Simulation summary

ordered BiSbTe₁.₅Se₁.₅ in R3m by DFT-r2SCAN → high-frequency relative permittivity 22.43
Cu₂PSe₃ in Imm2, (100) slab by DFT-r2SCAN → surface formation energy 0.25 J/m2
CaCdSeS in P3m1 by r2SCAN's bands fitted to HSE06's (with spin-orbit coupling) → electronic band gap used (HSE06 hybrid functional, spin-orbit effects included) 1.65 eV
ScHf₅N₅ in C2/m by r2SCAN with the coupling to phonons → r2SCAN Sommerfeld coefficient 14.29 mJ/(mol K²)
MgNiTe2 in P-3m1 by DFT-r2SCAN → crystal density 6.08 g/cc, formation energy with respect to competing phases 157 meV/atom, cohesive energy (E_coh) 3.20 eV per atom
LiCoSbO₄ in Imma by DFT-r2SCAN (remark: without scattering by spins) → phononic thermal conductivity κ_ph parallel to the crystallographic a axis at 300 K from the BTE at the r2SCAN level 9.74 W/m-K, phonon thermal conductivity along b at 300 K from r²SCAN Boltzmann transport calculations 16.08 W/m-K, κ_L along c at 300 K (r2SCAN-BTE) 9.70 W/m-K, Tr(κ_L)/3 of the isotopically pure material at 300 K (BTE, r2SCAN functional) 11.93 W/m-K, lattice contribution to the thermal conductivity at 300 K, maximized over direction (Boltzmann equation, r2SCAN functional) 16.08 W/m-K
ordered ZnTe₀.₈S₀.₂ in I4̄ by DFT-r2SCAN → crystal density 5.44 g/cc, formation energy with respect to competing phases 23 meV/atom, cohesive energy (E_coh) 2.57 eV per atom
ZrTaN in P4/nmm by DFT-r2SCAN → mean interband contribution to Im ε between 800 and 2500 nm 27.4, mean absorption cross section per unit volume of a small sphere in water at wavelengths from 700 to 1350 nm 5.8 μm² per μm³, mean absorption cross section per unit volume of a small sphere in water at wavelengths from 400 to 700 nm 21.4 μm² per μm³